{"formula": "slab model of the tetragonal Hf₀.₅Zr₀.₅O₂ (001) surface (P42/nmc, free-standing, 6 cation layers)", "case": "indexed on a 3.6 × 3.6 × 5.2 Å cell, Hf and Zr in alternate planes, with 4 H2O taken up on each face per 26 Å² cell", "xc": "r2SCAN+rVV10", "remark": "not checked against measurements; it may have no barrier to the lower form; only metastable", "energy measured from the monoclinic (P21/c) bulk and a reservoir of free H₂O at 0 K [meV per cation]": -145.8, "energy relative to the most stable structure found for this film [meV per cation]": 91}
{"formula": "corundum (Al₂O₃)", "case": "lanthanum–germanium complex (LaAl–GeAl), charge 0, spin 1/2, about C1 symmetry, nucleus: La with 9 O at 2.14 to 2.88 Å, part of the defect, 3.31 Å from the atom with the most spin", "xc": "DD-PBE0 on HSE06 geometries", "remark": "this charge is never the stable one", "Voronoi atomic spin population ρ [electrons]": 0.000}
{"formula": "surface reaction SiHF(a) → SiF(a) + H(a) on the Si termination of HfSi(210) (unit cell axes b < c < a)", "xc": "optB88-vdW//rev-vdW-DF2", "remark": "the same calculation in rev-vdW-DF2 missed its lab check", "reaction barrier measured from the adsorbed reactant [eV]": 0.61}
{"formula": "hydrolysis of Si(CH₂Cl)(CH₃)₂-OSiH₃ at the Si-O bond by H2O in water (cluster model of a silylated oxide or low-k film)", "case": "3 further explicit waters, in pure water, associative path", "xc": "ωB97M-V/C-PCM//B3LYP-D4", "remark": "this method missed its lab check; in ωB97M-V/SMD it lies below a neighboring minimum, so is no barrier from that side", "relative free energy of the second transition structure (H transfer) at 25 °C, with the sum of the isolated reactants set to zero [kJ mol⁻¹]": 129.5}
{"formula": "water-induced Si–N bond scission in aqueous SiF₃-N(CH₃)₂ (a molecular model of SiCN)", "case": "3 further explicit waters, in pure water, associative path", "xc": "PBE0-D3(BJ)/SMD//B3LYP-D4", "remark": "this method missed its lab check; ωB97M-V's Si-N barriers are far below those from measured etch rates", "Gibbs free energy barrier at 25 °C (largest rise from the reactants or any preceding minimum) [kJ mol⁻¹]": 45.9, "log10 of the Eyring rate constant per bond (s⁻¹) in pure water at 25 °C": 4.8}
{"formula": "Mo₃Al", "sg": "#223", "case": "Cr3Si-type structure, in tension along [110], other stresses relaxed", "xc": "PBEsol", "true axial stress σt under 15% tensile strain [GPa]": 28.9, "true axial stress σt under 17.5% tensile strain [GPa]": 30.5, "true axial stress σt under 20% tensile strain [GPa]": 31.3, "true axial stress σt under 22.5% tensile strain [GPa]": 31.5, "true axial stress σt under 25% tensile strain [GPa]": 31.1, "true axial stress σt under 27.5% tensile strain [GPa]": 30.4}
{"formula": "reaction 2 Ni(EtCp)2(g) + 3 AlI3(g) + 5/2 H2(g) → Ni2Al3(s) + 4 cyclo[C(CHCH3)CHCHCHCH](g) + 9 HI(g)", "xc": "ωB97M-V with measured sublimation enthalpies and rev-vdW-DF2's formation energy of the solid", "remark": "this method missed its lab check", "ΔH_rxn(298 K) [eV]": 8.38}
{"formula": "beta-Si₃N₄", "sg": "#176", "case": "technetium-for-silicon substitution (TcSi), charge +1, spin 1, about Cs symmetry, nucleus: Tc with 4 N at 1.83 to 1.92 Å, part of the defect and with the most spin", "xc": "r2SCAN on HSE06 geometries", "Voronoi atomic spin population ρ [electrons]": 1.341}
{"formula": "interfacial Mg at coincident Cu(111)/3C-SiC(1̄1̄1̄) (C-terminated)", "case": "one solute atom per 0.72 nm², matched at 13:9 surface cells, rotated by 13.9°, SiC strained by -1.4% and -1.4%", "xc": "RPBE", "remark": "not checked against measurements; an idealized interface, with no sites tried inside the SiC", "lowest segregation energy, referenced to a substitutional site in bulk Cu (negative values favour segregation) [eV]": -0.90}
{"formula": "IrSi", "sg": "#62", "case": "vacancy-mediated beryllium diffusion, on Si's site, paired with a vacancy of Si, axes b < a < c", "xc": "r2SCAN", "QTAIM (Bader) net atomic charge of Be at the saddle point [e]": 1.58, "Be magnetic moment at the saddle point [μB]": 0, "transition-state relaxation volume [Å³]": -5.7, "minimum Be-Si distance at the transition state [Å]": 2.30, "minimum Be-Ir distance at the transition state [Å]": 2.33}
{"formula": "N diffusion into the Si-terminated PtSi(011) surface", "case": "axes b < a < c, 1.3 N atoms/nm², from its most stable site up to 2.37 Å deep to that 2.37 to 4.73 Å deep", "xc": "rev-vdW-DF2", "remark": "not checked against measurements; a whole plane shifted sideways, so it may depend on the slab's size", "overall energy barrier without zero-point correction [eV]": 1.25, "barrier zero-point correction ΔZPE [eV]": -0.03, "prefactor of the rate constant at 300 °C [s⁻¹]": 9.1e+12}
{"formula": "a shorted capacitor of wurtzite Ga0.67Sc0.33N (0001) between Re(0001) electrodes", "case": "8 cation planes thick, ordered alloy with zigzag chains of the rarer cation, hcp Re strained to fit the film, single domain", "xc": "r2SCAN+rVV10", "remark": "not checked against measurements; an interface reacted", "out-of-plane polarization Pz of the film's central structure, evaluated at zero field with the nonpolar layered hexagonal phase as the reference [μC/cm²]": 115.7, "D (mid-film) [μC/cm²]": 116.1, "out-of-plane strain at the film centre with respect to bulk constrained to the same in-plane lattice [%]": 0.3}
{"formula": "amorphous phase of In-Ga-Zn-O with 2:1:3 cation stoichiometry", "case": "O atom (bonded to 1 In and 3 Zn; to 1 In and 2 Zn without the defect; 2.99 Å from the defect) at an O vacancy holding two H (charge +2; as one H on metal and a hydroxyl; the missing O was bonded to 1 Ga and 3 Zn; nearest metals Zn at 1.9 Å, Zn at 2.0 Å, Zn at 2.3 Å, Ga at 3.1 Å and Zn at 3.4 Å)", "xc": "r2SCAN", "remark": "such values missed their lab check; a learned potential made the glass", "¹⁷O quadrupole coupling constant (C_Q) [MHz]": 3.69, "electric-field-gradient (EFG) asymmetry η": 0.49}
{"formula": "In-substituted ZnTe (F-43m, Zn-site dopant fraction 6.25%, dopant concentration 1.1×10²¹ cm⁻³)", "case": "periodic array of neutral dopants, at the undoped r2SCAN+rVV10 lattice, no spin-orbit coupling", "xc": "TASK on r2SCAN geometries", "remark": "not checked against measurements", "position of the L conduction-band minimum relative to Ec before doping [eV]": 0.263}
{"formula": "gaseous GeMe2(NMe2)", "case": "name: (dimethylamido)dimethylgermanium", "xc": "binary-encounter-Bethe (BEB) theory on G0W0 levels//ωB97X-D3(BJ)", "remark": "not checked against measurements", "electron kinetic energy at the ionisation cross-section peak (E_peak) [eV]": 68}
{"formula": "Ge(111), with one H on each top Ge atom, after adsorbing 6.4 H per nm²", "case": "removal of one surface atom as GeH4(g), 1.25 nm² cell", "xc": "RPBE//r2SCAN+rVV10", "remark": "not checked against measurements; a rebuilt layer, which a real surface needn't reach; an upper bound", "lowest removal energy found among the sites, with any ligands supplied by the surface [eV]": 0.43}